monoclinic HfO2, Ca-F pair (Ca_Hf–F_O)
functional: hybrid DFT (HSE06)
remark: the host may rearrange around Ca_Hf–F_O(+1); shallow levels aren't counted
upper limit of the stable charge-state range: 1 e

Bi4Ta2O11 (P-1), Ta vacancy, site 2i at 0.41 0.2 0.69, in the growth that favours it most
functional: r²SCAN with HSE06 band edges
E_form (EF at midgap): 2.22 eV

Ag0.875Cu0.125InSe2 (I-42d), random alloy
functional: r²SCAN+rVV10
energy of mixing: 2.6 meV/atom
enthalpic interaction parameter: 0.094 eV per shared site
density: 5.74 g/cm³
relative excess volume V^E/V_Vegard: -0.1 %

α-quartz SiO2, Zr-vacancy pair (Zr_Si–Va_Si)
functional: hybrid DFT (HSE06)
remark: Zr_Si–v_Si(-2) can rearrange into a lower defect; Zr_Si–v_Si(-2) may not be converged; Zr_Si–v_Si can rearrange into a lower defect
metastable ε(-3/-2) − Ev: 6.21 eV
metastable Ec − ε(-3/-2): 1.57 eV